DFT results

compound & system & method & peak pull-back force F$_{max}$(H) [eV/Å] & height of the H atom above its initial position when the force peaks [Å] & zenith angle of the direction of travel as the ejected H clears the surface [°] & lateral KE of the ejected H as it comes clear [eV] & lattice kinetic energy as the departing H atom clears the slab [eV] & Δr$_{max}$ of the slab atoms as the ejected H comes clear [Å] \\
\hline
H-passivated Si(111) (initially one H per top-layer Si) with HF added at a coverage of 0.9 nm⁻² & recoil ejection of H from the surface, single recoil event of 3.647 eV, H knocked outward at 0° to the surface normal, starting 0.69 Å below the highest atom, 1 H-Si bond to the substrate, 1.15 nm² supercell at 0 K & r2SCAN molecular dynamics & 2.88 & 0.62 & 27 & 0.03 & 0.03 & 0.09 \\